{"compound": "HfO2 (amorphous, bare surface)", "system": "reaction Ru(dmbd)(CO)3 → RuC9H10O3* (in which its C bonds to the surface's O; Ru(dmbd)(CO)3 = tricarbonyl(2,3-dimethylbutadiene)ruthenium), in-plane cell area 1.19 nm²", "method": "r²SCAN+rVV10", "remark": "this method missed its lab check on barriers; one patch of a glass that a learned potential made", "E_a from the adsorbed state [eV]": 0.53, "TS energy relative to separated reactants [eV]": -0.83}
{"compound": "TiN(111), with a full layer of O in the places of the next N, and H on one O in three", "system": "bis(tert-butylimido)bis(dimethylamido)molybdenum adsorbed, 1.62 nm² cell", "method": "r²SCAN+rVV10", "minimum interatomic distance between N of the adsorbed molecule and H of the substrate surface [Å]": 1.49, "maximum Mo-N bond elongation upon adsorption [%]": 4, "total Bader charge of the adsorbed molecule [e]": 0.15}
{"compound": "clean tungsten (110) surface", "system": "reaction MoCl5 → MoCl4* + Cl* at a full inhibitor layer of 1,2-ethanedithiol (bound by ethanedithiol → C2H5S2* + ½ H2; 3.4 per nm²), less one molecule per cell,, 1.48 nm² supercell, gas pressure 10 Pa", "method": "transition-state theory on optB88-vdW//r²SCAN+rVV10", "remark": "not checked against measurements; an unconfirmed saddle; other bonds change too; the inhibitors move aside, over an unknown barrier; with estimated vibrations", "Arrhenius activation energy referenced to the adsorbed state at 400 °C [eV]": 0.13, "log10 of the forward rate constant from the adsorbed state (s⁻¹) at 400 °C": 12.2, "log10(k_−1/s⁻¹) for the reverse step at 400 °C": 8.9, "log₁₀ of the forward reaction rate per surface site (s⁻¹) at 400 °C, back reaction ignored": 4.1}
{"compound": "α-cristobalite SiO2(101) with 4.9 NH2 per nm²", "system": "reaction Mo(CO)6 → MoC6O6(NH2)* (in which the surface's Si-N bond parts, with what it took from the surface in brackets), 1.63 nm² cell, gas at 10 Pa", "method": "transition-state theory on HSE06-D3(BJ)//r²SCAN+rVV10", "remark": "r2SCAN+rVV10 missed its lab check on sticking probabilities; the slab has a lower form; the surface is metastable, as it has a lower form; with estimated vibrations", "log10 of the forward rate constant from the adsorbed state (s⁻¹) at 250 °C": -1.6}